| Formula | Space group | Case | lab value | Theory | Result |
|---|---|---|---|---|---|
| Zn4SSe3 | P-43m | - | - | HSE06 | lattice constant a 5.631 Å |
| tetragonal CrIr2Zn | P4/mmm, #123 | - | - | r²SCAN | lattice constant a 2.738 Å; lattice constant c 7.088 Å |
| Nb3WMo2Co7 | R3m | Ti substituting for Mo (8-fold site), 1 in 8 | - | PBEsol | lattice constant a 4.747 Å; lattice constant c 25.44 Å; mean distance from the doped site to its 8 nearest neighbours 2.603 Å; change in volume per atom 0.036 % |
| orthorhombic HgS | Pnma, #62 | - | HgS (phase not stated): density = 7.73 g/cm³ | r2SCAN+D3(BJ) | lattice constant a 7.236 Å; lattice constant b 6.407 Å; lattice constant c 4.266 Å; density 7.814 g/cm³; mean distance to the nearest neighbour 2.375 Å; mean distance from S to its 2 nearest neighbours 2.377 Å |
| tetragonal Cs2V5O13 | I4mm, #107 | - | a = 7.762, c = 11.74 Å (tetragonal, X-ray diffraction) | HSE06 | lattice constant a 7.880 Å; lattice constant c 12.30 Å |
| cubic TiCoNiGa | F-43m, #216 | W-for-Ti substitution, sublattice concentration 1/8 | - | r²SCAN | lattice constant a 5.852 Å; mean distance from the doped site to its 8 nearest neighbours 2.521 Å; change in volume per atom 0.375 % |
| monoclinic Pt5Ag7 | Pm, #6 | - | - | r²SCAN | lattice constant a 8.054 Å; lattice constant b 2.811 Å; lattice constant c 8.627 Å |
| tetragonal CaCuBN | P4/nmm, #129 | - | - | r²SCAN | lattice constant a 3.514 Å; lattice constant c 7.911 Å |
| triclinic Ge2SbSe3 | P-1, #2 | - | - | rVV10 | lattice constant a 3.804 Å; lattice constant b 8.220 Å; lattice constant c 10.51 Å |
| orthorhombic TaNbWAl9 | Fmm2, #42 | Si-for-Al substitution (next to 8 Al, 2 Nb, 1 Ta and 1 W), sublattice concentration 1/27 | - | r²SCAN | lattice constant a 5.389 Å; lattice constant b 8.454 Å; lattice constant c 16.17 Å; mean distance from the doped site to its 12 nearest neighbours 2.777 Å; change in volume per atom -0.343 % |
| monoclinic CuIn | C2/m, #12 | Hg-for-In substitution (next to 6 Cu and 6 In), sublattice concentration 1/15 | - | r²SCAN | lattice constant a 12.73 Å; lattice constant b 4.425 Å; lattice constant c 7.363 Å; mean distance from the doped site to its 12 nearest neighbours 2.925 Å; change in volume per atom -0.355 % |
| wurtzite-derived BeSiN2 | - | Te-for-Be substitution, sublattice concentration 1/8 | - | HSE06 | lattice constant a 5.066 Å; lattice constant b 5.895 Å; lattice constant c 4.793 Å; mean distance from the doped site to its 4 nearest neighbours 2.268 Å; change in volume per atom 8.030 % |